DFT results

When cubic niobium monocarbide (001) (film thickness 13.4 Å) is calculated with PET-OMAD-S (machine-learned potential), the γ_surf is 1.43 J/m^2. As measured, NbC (Fm-3m) has a mean surface energy of 2.35 J/m².
We ran r²SCAN+D3(BJ) on the neutral V_In defect in Au3Ag3In2 in P2, #3 (cell size N_atoms = 32) (remark: doubtful) and found that its electronic DOS in a window of about ±0.4 eV centered on the Fermi energy is 0.262 states/eV per atom.